amorphous SiO₂ with 4.1 OH/nm², reaction [C6H4N3]* + RuO4 → [C6H4N3]O2RuO2* at a full inhibitor layer of benzotriazole (bound by benzotriazole + OH* → C6H4N3* + H2O; 2.1 per nm²), less one molecule per cell,, lateral cell area 1.45 nm², under 10 Pa of gas | transition-state theory on optB88-vdW//r²SCAN+rVV10 (remark: not checked against measurements; a higher saddle may lie on the way; an unconfirmed saddle; one patch of a glass that a learned potential made; the product can fall back, so it assumes a further step that takes 1 s; the reference layer relaxed to a lower form; the slab has a lower form; with estimated vibrations) | log10 of the net turnover frequency in s⁻¹ at 150 °C, neglecting competing reactions -4.9 | log10 of the net turnover frequency in s⁻¹ at 250 °C, neglecting competing reactions -6.3 | log10 of the net turnover frequency in s⁻¹ at 350 °C, neglecting competing reactions -7.2